First-principles data

Q: What does r2SCAN+U give for SrSmCoO4 (I4mm) (remark: 4f levels left out)?
A: The calculated E_g^dir is 1.86 eV and the calculated band-gap energy (incl. SOC) is 1.63 eV.

Task: estimate the HSE result for CuZn2AlS4 (I-42m).
Answer: calculated E_g^dir 3.09 eV

In the lab, Ga0.75Al0.25As (alloy, F-43m) shows a band gap of 1.81 eV (film, 300 K, direct, reflectivity).
Task: estimate the HSE result for luzonite-type Ga0.75Al0.25As.
Answer: calculated E_g^dir 1.66 eV

Task: estimate the HSE result for PdTeBrCl (P-1).
Answer: calculated E_g^dir 1.49 eV

Task: estimate the HSE result for ordered MgTe0.8S0.2 (I-4m2).
Answer: calculated E_g^dir 3.06 eV and calculated band-gap energy (incl. SOC) 2.78 eV

Q: What does HSE give for Ti3SnO8 (P2)?
A: The calculated E_g^dir is 4.17 eV.

Task: estimate the HSE result for BaGa2Sb2O7 (R32).
Answer: calculated E_g^dir 4.62 eV

Task: estimate the r2SCAN+U+rVV10 result for Sr2CuO2Cl (R-3m).
Answer: calculated E_g^dir 3.43 eV

Q: What does HSE give for HgHfS2 (R-3m)?
A: The calculated E_g^dir is 0.69 eV.

Q: What does HSE give for ordered Mg0.25Hg0.25Zn0.5S (I-4)?
A: The calculated E_g^dir is 2.59 eV, the calculated band-gap energy (incl. SOC) is 2.57 eV, the density is 4.57 g/cm3 and the formation energy ΔE_cp relative to the most competing phases is 12 meV atom⁻¹.

Q: What does HSE give for Cu2ZnSiSe2S2 (C2)?
A: The calculated E_g^dir is 2.46 eV and the calculated band-gap energy (incl. SOC) is 2.43 eV.

Q: What does HSE give for Bi2MoO6 (Pca2_1)?
A: The calculated E_g^dir is 3.25 eV.